Calculated properties

HfZrGeTiO8 in I-4, No. 82 by MACE-MPA-0+D3(BJ) (machine-learned potential) (remark: doubtful: the cell and its end members may not have kept one structure) → energy of mixing from HfZr2TiO8 and HfGe2TiO8 in the I-4 structure 27.02 meV/atom